First-principles data

P42/mnm MgSb2O6(100) on Fm-3m PbSe(100) by r²SCAN+rVV10 => interfacial work of separation 0.55 J m-2, shortest film–substrate distance 2.28 Å, interface dipole Δ 1.48 eV
cubic YSe(100) on a Mn5Si3-type Y5Si3(10-10) substrate by r²SCAN+rVV10 => interfacial work of separation 1.64 J m-2, shortest film–substrate distance 2.81 Å, CPD -0.39 eV